When a B monovacancy paired with Si at the B position in cubic BN (charge 0, spin 1, about Cs symmetry, nucleus: B with 4 N at 1.50 to 1.58 Å, 3.09 Å from the atom with the most spin, mean of 2 alike) is calculated with DFT-HSE06 (remark: in a test radical the isotropic part was over 25% off the all-electron value), the principal ¹¹B hyperfine value (smallest in size) is -5.47 MHz, the principal ¹¹B hyperfine value (middle in size) is -8.10 MHz, the principal ¹¹B hyperfine value (largest in size) is -8.79 MHz and the core-polarization part of the isotropic ¹¹B hyperfine coupling is 0.81 MHz.
We ran DFT-HSE06 on B on Si's site next to Mg on Si's site in 4H-SiC in P63mc (4H polytype, charge -1, spin 1, on the quasi-cubic site of Si and the quasi-cubic site of Si, about C1 symmetry, nucleus: B with 4 C at 1.67 to 1.78 Å, part of the defect, 1.67 Å from the atom with the most spin) (remark: the ground state is unsure; in a test radical the isotropic part was over 25% off the all-electron value) and found that its principal ¹¹B hyperfine value (smallest in size) is -8.89 MHz, its principal ¹¹B hyperfine value (middle in size) is -11.0 MHz, its principal ¹¹B hyperfine value (largest in size) is -12.2 MHz and its core-polarization part of the isotropic ¹¹B hyperfine coupling is 0.21 MHz.